With rVV10, we obtain for CdAt$_{2}$ (space group R-3m) a lowest zone-centre optic mode frequency (negative when imaginary) of 35.36 cm^-1.
Calculations on Sr$_{2}$TlInCl$_{2}$Br$_{4}$ (space group Pm) with WC (remark: doubtful: it includes the strain energy of another functional's geometry) yield a ΔE$_{f}$ of -1.75 eV per atom.
Calculations on LaCuGa (space group C2/m) with r2SCAN+rVV10 yield a theoretical band gap of 0.00 eV.
With DFT-PBEsol, we obtain for Cs$_{2}$K$_{2}$ZnP$_{2}$ (space group R-3m) an elastic tensor component C$_{13}$ of 4.93 GPa, an elastic tensor component C$_{33}$ of 40.12 GPa, an elastic tensor component C$_{44}$ of 5.57 GPa, a Voigt-Reuss-Hill Poisson ratio ν$_{VRH}$ of 0.282, an isotropic aggregate V$_{P}$ of 2.912 km s⁻¹ and a transverse sound velocity v$_{t}$ of the polycrystalline aggregate of 1.604 km s⁻¹.
With HSE12s, we obtain for TaNiSi (space group F-43m) a K$_{0}$ of 209 GPa.
With DFT-PBEsol, we obtain for Al$_{3}$BN$_{2}$P$_{2}$ (space group P-4m2) (+2.4% biaxial strain in the (001) plane) an E$_{strained}$ − E$_{unstrained}$ of 9.582 meV atom⁻¹ and a mean in-plane stress σ$_{∥}$ (positive = tensile) of 4.858 GPa.
With DFT-HSE06, we obtain for KRb3Sr4Bi3As (space group I4mm) a maximum zone-centre vibrational frequency of the computational cell of 150.6 cm^-1 and a KRb$_{3}$Sr$_{4}$Bi$_{4}$–KRb$_{3}$Sr$_{4}$As$_{4}$ mixing energy (I4mm endmembers as reference) of 8.411 meV atom⁻¹.
With PET-MAD-S 1.6+D3(BJ) (machine-learned potential), we obtain for ordered Mg$_{0.25}$Cd$_{0.25}$Zn$_{0.5}$S (space group P-42m) a K$_{0}$ of 69 GPa.
Calculations on NaInGeF6 (space group P312) with DFT-PBEsol yield a ΔE$_{f}$ of -2.42 eV per atom.
With DFT-PBEsol, we obtain for CaLi$_{2}$AlS$_{4}$ (space group I-42m) a lowest zone-centre optic mode frequency (negative when imaginary) of 123.8 cm^-1.
Calculations on Ca$_{2}$PtO$_{4}$ (space group Cmmm) with DFT-PBEsol yield a K$_{0}$ of 105 GPa.
With DFT-r2SCAN, we obtain for Sr$_{5}$AsP$_{7}$ (space group Cm) (remark: without LO-TO splitting) a highest phonon wavenumber at q = 0 (without LO–TO splitting) of 439 cm^-1.
With MACE-MPA-0 (machine-learned potential), we obtain for Zr$_{3}$IrCu$_{2}$Zn$_{3}$ (space group P-62m) a polycrystalline shear modulus in the Voigt-Reuss-Hill approximation of 42.70 GPa, a Hill-averaged Young's modulus of 113.9 GPa, an elastic tensor component C$_{11}$ of 194.9 GPa, an elastic tensor component C$_{12}$ of 79.38 GPa, an elastic tensor component C$_{13}$ of 97.38 GPa and an elastic tensor component C$_{33}$ of 118.0 GPa.
With DFT-r2SCAN, we obtain for TaPt (space group P4/mmm) a cell volume per atom of 16.1 Å³/atom.
Calculations on Au2GaAlO4 (space group P-6m2) with PET-OMAD-S+D3(BJ) (machine-learned potential) yield a polycrystalline shear modulus in the Voigt-Reuss-Hill approximation of 72.02 GPa, a Hill-averaged Young's modulus of 191.3 GPa, an elastic tensor component C$_{11}$ of 290.4 GPa, an elastic tensor component C$_{12}$ of 101.2 GPa, an elastic tensor component C$_{13}$ of 110.7 GPa and an elastic tensor component C$_{33}$ of 488.1 GPa.
Calculations on TaPt2S3Se3 (space group P3m1) with rMS-RPBEl yield a theoretical band gap of 0.00 eV.